Calculated properties

When the reaction SiMe3(OMe) → SiMe3* + OMe* (SiMe3(OMe) = methoxytrimethylsilane) on bare Ru(0001) (1.01 nm² cell) is calculated with r2SCAN+rVV10 (remark: not checked against measurements), the energy of the adsorbed products relative to the separated reactants, with surface annealing is -1.36 eV.

When the Cl-transfer step from adsorbed MoCl4 to the Mo(111) surface, MoCl4* → MoCl3* + Cl* is calculated with r2SCAN+rVV10//rev-vdW-DF2 (remark: this method puts whole depositions too far uphill), the energy change of the surface reaction, each species adsorbed on its own is -2.27 eV.

When the reaction tmm* → CH2C(CH)CH2* + H* on N-terminated ε-TaN(10-11) (tmm: trimethylenemethane) is calculated with rev-vdW-DF2 (remark: not checked against measurements), the energy change of the surface reaction, each species adsorbed on its own is -0.26 eV.

We ran optB88-vdW//r2SCAN+rVV10 on the reaction SiH3Me → SiH2Me* + H* (SiH3Me = methylsilane) on OH-terminated amorphous HfO2 (6.7 OH nm⁻²) (lateral cell area: 1.19 nm²) (remark: not checked against measurements; one patch of a glass that a learned potential made; the product is barely a minimum) and found that its energy of the adsorbed products relative to the separated reactants is 0.32 eV.

We ran r2SCAN+rVV10//rev-vdW-DF2 on the reaction Ti(N(CH3)2)2* + H* → Ti(N(CH3)2)* + HN(CH3)2* on Si-terminated C49-TiSi2(021) (axes a < c < b) (remark: this method puts whole depositions too far uphill) and found that its energy change of the surface reaction, each species adsorbed on its own is 0.27 eV.

When the reaction O-H* + MoO2Br2 → O-MoOBr2(OH)* on β-Si3N4(0001) with mixed OH/NH termination (6.0 and 6.0 groups per nm², respectively) (lateral cell area: 1.50 nm²) is calculated with r2SCAN+rVV10 (remark: not checked against measurements; the slab has a lower form), the energy of the adsorbed products relative to the separated reactants is -0.55 eV.

When the reaction [C11H19O2]* + Hf(NMe2)4 → NMe2* + [C11H19O2]Hf(NMe2)3* (Hf(NMe2)4 = tetrakis(dimethylamido)hafnium) at a full inhibitor layer of 2,2,6,6-tetramethyl-3,5-heptanedione (enol) (bound by Hthd + OH* → C11H19O2* + H2O; 1.4 per nm²), less one molecule per cell, on OH-terminated amorphous SiO2 (4.1 OH nm⁻²) (lateral cell area: 1.45 nm²) is calculated with r2SCAN+rVV10 (remark: not checked against measurements; one patch of a glass that a learned potential made; the slab has a lower form), the energy of the adsorbed products relative to the separated reactants is 0.76 eV.

When C2H2* → 2 CH* on CO-precovered Rh(111) (6.0 CO/nm²) (simulation cell of 1.01 nm² in the surface plane) is calculated with rev-vdW-DF2 (remark: not checked against measurements), the energy change of the surface reaction, each species adsorbed on its own is -0.35 eV.

When the reaction SiCl2(g) → SiCl2* (addition to dangling bonds; the Si atom bridges the two sites) at the two atoms of the upper terrace's last dimer (bare Si and bare Si) on otherwise H-covered Si(001)-2×1 with rebonded SB steps (4.73 nm² cell) is calculated with rev-vdW-DF2//r2SCAN+rVV10 (remark: not checked against measurements), the overall reaction energy, from the separated reactants to the product is -2.41 eV.

When the reaction Y-O + HF → Y-F + H-O of one molecule with one Y-O bond in Y2Si2O7 glass (at one 2.26 Å bond picked for a low transition state and for a low product, with the attacked Y bonded to 8 O, and the leaving O to 1 Si and 2 Y at angles of 98° and 141° to the bond) is calculated with r2SCAN on r2SCAN+rVV10 geometries (remark: the same calculation in r2SCAN+rVV10 missed its lab check on reaction energies; a learned potential made the glass; other bonds change too; the search is unsure in glasses with a metal; the molecule falls apart with no barrier; the attacked bond doesn't fully break), the product-state energy with the free molecule plus empty glass as the zero of energy (negative = more stable) is -2.14 eV.

We ran rev-vdW-DF2 on the step in which adsorbed Ir(C2H5)(CO)3 and adsorbed H react to give adsorbed Ir(CO)3 and adsorbed C2H6 on Ir(111) (remark: this method puts whole depositions too far uphill; a ligand is bound by another atom than usual) and found that its energy change of the surface reaction, each species adsorbed on its own is 0.17 eV.

When the reaction Mo(CO)6 → Mo(CO)5* + CO* at a full inhibitor layer of trimethylamine (bound by NMe3 → C3H8N* + ½ H2; 3.4 per nm²) on pristine W(110) (lateral cell area: 1.48 nm²) is calculated with optB88-vdW//r2SCAN+rVV10 (remark: not checked against measurements; other bonds change too; the inhibitors move aside, over an unknown barrier), the energy of the adsorbed products relative to the separated reactants is -3.49 eV.

When the reaction GaMe3 → GaMe2* + Me* (GaMe3 = trimethylgallium) on OH-terminated amorphous Al2O3 (7.2 OH nm⁻²) (lateral cell area: 1.11 nm²) is calculated with ωB97M-V//r2SCAN+rVV10 (remark: not checked against measurements; one patch of a glass that a learned potential made; other bonds change too; the slab has a lower form), the energy of the adsorbed products relative to the separated reactants is -0.58 eV.

When the reaction [C6H4N3]* + Hf(NMe2)4 → NMe2* + [C6H4N3]Hf(NMe2)3* (Hf(NMe2)4 = tetrakis(dimethylamido)hafnium) at a full inhibitor layer of benzotriazole (bound by benzotriazole → C6H4N3* + ½ H2; 4.7 per nm²), less one molecule per cell, on bare Cu(111) (1.48 nm² cell) is calculated with r2SCAN+rVV10 (remark: not checked against measurements), the energy of the adsorbed products relative to the separated reactants is 0.63 eV.

We ran r2SCAN+rVV10//rev-vdW-DF2 on H loss from cyclic CH2CH2CH2CH2CH2CH2* to cyclic CH2CH2CH2CH2CH2CH* and adsorbed H on Si-terminated Mo3Si(110) (remark: not checked against measurements) and found that its energy change of the surface reaction, each species adsorbed on its own is 0.19 eV.